Mo2O2Br7Cl (P1); HSE06+D3(BJ); energy of formation -0.99 eV per atom
TaNb2N (tantalum niobium nitride) (Cmmm); PBEsol; energy of formation -0.65 eV per atom
intermetallic Co3RhFe2Ga2 (Fmmm); HSE06; energy of formation -0.46 eV per atom
PtCu2Al (P4/mmm); BLYP; energy of formation -0.47 eV per atom
MgInBr2Cl (P4/mmm); LDA; energy of formation -1.42 eV per atom
SrRh2P2 (strontium rhodium phosphide) (P3221); LDA; energy of formation -1.05 eV per atom
Cs2WO2F4 (C2/m); LDA (remark: doubtful: it includes the strain energy of another functional's geometry); energy of formation -2.80 eV per atom
ScAlN2 (scandium aluminum nitride) (P4/nmm); HSE06; energy of formation -1.65 eV per atom
RbZnSb (rubidium zinc antimonide) (P63/mmc); HSE06; energy of formation -0.47 eV per atom
Cu2HgTiTe4 (copper mercury titanium telluride) (I-42m); r²SCAN; energy of formation -0.31 eV per atom
intermetallic CaPdCu4 (F-43m); rSCAN (remark: doubtful: it includes the strain energy of another functional's geometry); energy of formation -0.20 eV per atom
Ba2HfOS3 (Immm); MACE-MPA-0 (machine-learned potential); energy of formation -2.30 eV per atom